First-principles data

[GGA-PBEsol] Nb2O5 (P2/m, #10): shortest distance from Nb to another atom = 1.900 Å
[GGA-PBEsol] NbAs2 (C2/m, #12), started as C2/m: shortest distance from Nb to another atom = 2.648 Å
[GGA-PBEsol] NbTiS4 (P2_1/c, #14): shortest distance from Nb to another atom = 2.403 Å
[GGA-PBE] NbYO4 (P2/c, #13), started as P2/c: shortest distance from Nb to another atom = 1.866 Å
[GGA-PBE] Nb2S5 (C2): shortest distance from Nb to another atom = 2.254 Å
[PBE+D3(BJ)] NbCl5 (P2_1/c, #14): shortest distance from Nb to another atom = 2.254 Å
[r²SCAN] Na2TaNbO6 (P4/mmm), at 12 GPa (remark: doubtful): shortest distance from Nb to another atom = 1.937 Å